{"formula": "short-circuited TiN(111)/Hf0.5Zr0.5O2(001)/TiN(111) capacitor with a polar Pca2_1 film and Ti-terminated electrodes", "case": "8 cation planes thick, ordered alloy, rock-salt TiN strained to fit the film, abrupt single-domain model, polarization counted from cubic fluorite, with 1 O removed for each outermost cation at its top interface, polarized away from the top interface", "xc": "TASK on r2SCAN+rVV10 geometries", "remark": "not checked against measurements; the film became distorted at an interface", "out-of-plane electric field in the film (negative if it opposes the polarization) [MV/cm]": -4.8}
{"formula": "monoclinic ZrO2", "sg": "P21/c", "case": "La on Zr's site next to Sc on Zr's site, charge -1, spin 1/2, about C1 symmetry, nucleus: La with 7 O at 2.25 to 2.48 Å, part of the defect, 2.37 Å from the atom with the most spin", "xc": "PBEsol on HSE06 geometries", "remark": "this charge is never the stable one; the isotropic part lacks core polarization", "isotropic ¹³⁹La hyperfine coupling a [MHz]": 111, "axial ¹³⁹La hyperfine coupling b (A∥ = a + 2b) [MHz]": 40.0}
{"formula": "thermal Mo(C6H6)2/Si3H8 ALD of MoSi2 on tetragonal MoSi2(110) with Mo/Si termination", "case": "doses: 10 Pa for 2 s then 100 Pa for 10 s, with 5 s purges", "xc": "a mean-field microkinetic model on RPBE//rev-vdW-DF2 (worse than guessing on published processes)", "remark": "this model missed its lab check; the model has no sink for the precursor's carbon, so any that stays limits growth; no growth of MoSi2; that may be false, as this functional puts deposition too far uphill", "net Mo growth per cycle (400 °C) [atoms/nm²]": 0.00, "net Si growth per cycle (400 °C) [atoms/nm²]": 0.00}
{"formula": "amorphous In-Ga-Zn oxide (In:Ga:Zn = 2:1:2)", "case": "nearest metal to an H on metal at an O vacancy holding one H (charge -1; with two electrons trapped on metals)", "xc": "r2SCAN", "remark": "such values missed their lab check, which had only other elements; a learned potential made the glass; most sites may ionize in a larger cell; some sites aren't minima in HSE06; some sites include a lasting rearrangement of the glass; most sites are probably less stable than at charge +1", "size of the quadrupole coupling C_Q of ¹¹⁵In (mean over 10 sites where that is In) [MHz]": 274, "size of the quadrupole coupling C_Q of ¹¹⁵In (lowest of 10 sites where that is In) [MHz]": 154, "size of the quadrupole coupling C_Q of ¹¹⁵In (highest of 10 sites where that is In) [MHz]": 501, "scatter (1σ) of the size of the quadrupole coupling C_Q of ¹¹⁵In (over 10 sites where that is In) [MHz]": 111, "size of the quadrupole coupling C_Q of ¹¹⁵In (mean over the 3 sites where it's bonded to 4 O and 1 H) [MHz]": 319, "size of the quadrupole coupling C_Q of ¹¹⁵In (mean over the 7 sites where it's bonded to 5 O and 1 H) [MHz]": 254}
{"formula": "hydrolysis of the Mo–O bond in the MoO3 cluster model MoO2(OH)-OMoO2OH by H2O in aqueous solution", "case": "hydrolysis in pure H₂O, 3 explicit waters in addition to the reactants", "xc": "PBE0-D3(BJ)/SMD//B3LYP-D4", "remark": "this method missed its lab check; includes the metal's uptake of water; the metal may hold too few waters; forms with a further bridge, which can be much lower, were left out", "Gibbs energy of the reactant complex relative to the separated reactants (25 °C) [kJ/mol]": -5.8, "Gibbs energy of the product complex relative to the separated reactants (25 °C) [kJ/mol]": 20.9}
{"formula": "reaction Ru(acac)3* → Ru(acac)2* + acac* on Al-terminated RuAl(100) precovered with 14.9 Al per nm²", "case": "1.61 nm² cell, acac: acetylacetonate", "xc": "RPBE//rev-vdW-DF2", "remark": "the layer is metastable; the clean surface's value is doubtful; it binds differently on the clean surface", "energy of the transition state less that on the clean surface, both relative to the gas [eV]": -0.58}
{"formula": "amorphous oxide with a metal composition of In:Ga:Zn = 4:1:1", "case": "O atom (bonded to 4 In; 3.28 Å from the defect) at an O vacancy holding one H (charge +1; as H on metal; the missing O was bonded to 4 In; nearest metals In at 2.1 Å, In at 2.3 Å, In at 2.5 Å, In at 2.6 Å and Ga at 3.3 Å)", "xc": "r2SCAN", "remark": "not checked against measurements; a learned potential made the glass; without the cell's charged background, about 0.2 eV higher per unit of positive charge; with the core hole its sign may differ", "initial-state O 1s binding-energy shift (relative to its element's mean in the defect-free film) [eV]": 0.27, "initial-state O 1s binding-energy shift (relative to the same atom without the defect) [eV]": 0.09}
{"formula": "intermediate of Si-Si bond oxidation by HO2⁻ in water, computed on the Si(SiH3)F2-SiH3 cluster model of silicon", "case": "4 further explicit waters, etchant at 1 mol/L, multistep oxidation; at this point: adduct", "xc": "B3LYP-D4/C-PCM", "Si-Si distance (bond to the leaving group) [Å]": 2.356, "Si-O distance (new bond) [Å]": 1.801, "angle between the new bond and the bond to the leaving group [degrees]": 95}
{"formula": "Ga2O3 in the amorphous state", "case": "O atom (neighbours Ga at 1.77 Å (which has 4 O), Ga at 1.83 Å (4 O), Ga at 2.19 Å (6 O); 3.29 Å from the defect) at an O vacancy holding one H (charge +1; as H on metal; the missing O was bonded to 3 Ga; nearest metals Ga at 1.7 Å, Ga at 1.9 Å, Ga at 2.8 Å, Ga at 2.9 Å and Ga at 3.2 Å)", "xc": "r2SCAN", "remark": "not checked against measurements; a learned potential made the glass; without the cell's charged background, about 0.2 eV higher per unit of positive charge; with the core hole its sign may differ", "initial-state O 1s binding-energy shift (relative to its element's mean in the defect-free film) [eV]": 0.21, "initial-state O 1s binding-energy shift (relative to the same atom without the defect) [eV]": 0.41}
{"formula": "Mo3Si", "sg": "Pm-3n", "case": "dissolved Nb, rich limits set by the pure elements or spontaneous vacancies, ignoring other compounds", "xc": "RPBE on r2SCAN geometries", "remark": "the same calculation in r2SCAN missed its lab check", "equilibrium activation energy of diffusion by Mo vacancies, from its most stable site (Mo-rich) [eV]": 5.03, "equilibrium activation energy of diffusion by Mo vacancies, from its most stable site (Si-rich) [eV]": 4.62}
{"formula": "4H-SiC", "sg": "P6_3mc, no. 186", "case": "S-vacancy pair (SC–VSi), global-minimum configuration found for each charge state", "xc": "DD-r2SCAN", "remark": "the spin is unsure; not checked against measurements", "lowest principal value of the elastic dipole (positive if it expands the crystal) (charge +1, Fermi level at the valence band top) [eV]": 8.3, "middle principal value of the elastic dipole (positive if it expands the crystal) (charge +1, Fermi level at the valence band top) [eV]": 13.4, "highest principal value of the elastic dipole (positive if it expands the crystal) (charge +1, Fermi level at the valence band top) [eV]": 14.9}
{"formula": "the reaction SiH3Cl* → SiH3* + Cl* on Ni/Si-terminated NiSi(111) precovered with 6.9 Cl per nm²", "case": "1.16 nm² cell", "xc": "harmonic transition-state theory on optB88-vdW//rev-vdW-DF2", "remark": "the same calculation in rev-vdW-DF2 missed its lab check on clean surfaces' barriers; the layer rearranges into a higher form than its reference, and a lower one may exist; the surface itself rearranges; DFT didn't follow the whole path", "log10 of the backward rate constant in s⁻¹ (300 °C, per site at unit coverages)": -3.1}